Q: What does PBE0-D3(BJ) give for the gas-phase reaction HfF(NMe2)3 → HfF(NMe2)2 + NMe2?
A: The R(Hf-N_LG) in the reactant, LG = leaving group is 2.020 Å, the summed Wiberg-Mayer bond order to the departing ligand is 0.99, the k_rel (relaxed force constant) of the bond undergoing dissociation is 316 N/m, the QTAIM charge of the leaving ligand in the reactant is -0.58 e and the vertical electronic dissociation energy (unrelaxed fragments) is 409 kJ/mol.

Task: estimate the PBE0-D3(BJ) result for the gas-phase reaction Hf(NMe2)3(NC4H8) → Hf(NMe2)3 + NC4H8 (NC4H8: pyrrolidino).
Answer: R(Hf-N_LG) in the reactant, LG = leaving group 2.039 Å, summed Wiberg-Mayer bond order to the departing ligand 0.94, k_rel (relaxed force constant) of the bond undergoing dissociation 291 N/m, QTAIM charge of the leaving ligand in the reactant -0.62 e and vertical electronic dissociation energy (unrelaxed fragments) 409 kJ/mol

Task: estimate the PBE0-D3(BJ) result for the gas-phase reaction Hf(OMe)4(NH3) → Hf(OMe)4 + NH3.
Answer: R(Hf-N_LG) in the reactant, LG = leaving group 2.415 Å, summed Wiberg-Mayer bond order to the departing ligand 0.30, k_rel (relaxed force constant) of the bond undergoing dissociation 84 N/m, QTAIM charge of the leaving ligand in the reactant 0.07 e and vertical electronic dissociation energy (unrelaxed fragments) 106 kJ/mol

Q: What does PBE0-D3(BJ) give for the gas-phase reaction HfCp(NH2)3 → HfCp(NH2)2 + NH2?
A: The R(Hf-N_LG) in the reactant, LG = leaving group is 2.040 Å, the summed Wiberg-Mayer bond order to the departing ligand is 1.03, the k_rel (relaxed force constant) of the bond undergoing dissociation is 302 N/m, the QTAIM charge of the leaving ligand in the reactant is -0.62 e and the vertical electronic dissociation energy (unrelaxed fragments) is 452 kJ/mol.

Q: What does PBE0-D3(BJ) give for the gas-phase reaction Hf(NiPr2)4 → Hf(NiPr2)3 + NiPr2?
A: The R(Hf-N_LG) in the reactant, LG = leaving group is 2.074 Å, the summed Wiberg-Mayer bond order to the departing ligand is 0.92, the k_rel (relaxed force constant) of the bond undergoing dissociation is 265 N/m, the QTAIM charge of the leaving ligand in the reactant is -0.62 e and the vertical electronic dissociation energy (unrelaxed fragments) is 417 kJ/mol.

Task: estimate the PBE0-D3(BJ) result for the gas-phase reaction Hf(NH2)4 → Hf(NH2)3 + NH2.
Answer: R(Hf-N_LG) in the reactant, LG = leaving group 2.033 Å, summed Wiberg-Mayer bond order to the departing ligand 1.03, k_rel (relaxed force constant) of the bond undergoing dissociation 305 N/m, QTAIM charge of the leaving ligand in the reactant -0.63 e and vertical electronic dissociation energy (unrelaxed fragments) 462 kJ/mol

Q: What does PBE0-D3(BJ) give for the gas-phase reaction Hf(OMe)4(NHMe2) → Hf(OMe)4 + HNMe2?
A: The R(Hf-N_LG) in the reactant, LG = leaving group is 2.428 Å, the summed Wiberg-Mayer bond order to the departing ligand is 0.28, the k_rel (relaxed force constant) of the bond undergoing dissociation is 82 N/m, the QTAIM charge of the leaving ligand in the reactant is 0.07 e and the vertical electronic dissociation energy (unrelaxed fragments) is 121 kJ/mol.

Q: What does PBE0-D3(BJ) give for the gas-phase reaction HfCl4(NH3) → HfCl4 + NH3?
A: The R(Hf-N_LG) in the reactant, LG = leaving group is 2.390 Å, the summed Wiberg-Mayer bond order to the departing ligand is 0.35, the k_rel (relaxed force constant) of the bond undergoing dissociation is 91 N/m, the QTAIM charge of the leaving ligand in the reactant is 0.08 e and the vertical electronic dissociation energy (unrelaxed fragments) is 131 kJ/mol.